DFT results

K2SCl4Br2 (#87), (101) surface plane, 11.3 Å slab by PBEsol+D3(BJ) → electron affinity 4.19 eV
ordered Mg0.5Zn0.5O (#129), (100) surface plane, 9.0 Å slab by DFT-r2SCAN → electron affinity 3.42 eV
PbI2 (#156), atomically thin sheet, 2 layers thick by MGGAC → electron affinity 3.49 eV
CuIn2AsS2 (#119), (100) surface plane, 4.1 Å slab by rev-vdW-DF2 → electron affinity 4.39 eV
NaCuC2 (#123), (110) surface plane, 7.9 Å slab by DFT-r2SCAN → electron affinity 3.76 eV
MgCd2S3 (#71), (001) surface plane, 11.3 Å slab by DFT-PBEsol → electron affinity 4.91 eV
CsSnS3, (110)-oriented film, ≈7-Å-thick layer by DFT (LDA) → electron affinity 3.40 eV
CaSb2F12 (#2), atomically thin sheet, 2 layers thick by rVV10 → electron affinity 6.30 eV